Calculated properties

Crystal; Symmetry; Functional; Mean distance from the Cu site to its 4 nearest neighbours [Å]
Cu₂KRbTe₄Zr; No. 3; HSE06 hybrid DFT; 2.684
CdCu₂Se₂SiTe₂; No. 5; GGA-PBEsol; 2.468
Al₂Cu₂S₃Se; No. 5; HSE06 hybrid DFT; 2.364